NaSr3BiO6 in R-3c, +1.2% uniaxial strain along [1-100] / DFT-PBE / calculated VBM–CBM gap: 1.7 eV
trigonal ordered CdS₀.₅Se₀.₅ in P3m1, #156, -1.5% biaxial strain in the (11-20) plane / GLLB-SC / calculated VBM–CBM gap: 1.8 eV
monoclinic ordered Hf₀.₅Zr₀.₅O₂ in Pc, #7 / HSE03 / calculated VBM–CBM gap: 5.1 eV
orthorhombic ordered Cs₀.₅Rb₀.₅AlBr₀.₅Cl₂.₅ in Imm2, #44 / HSE06@PBE / calculated VBM–CBM gap: 2.4 eV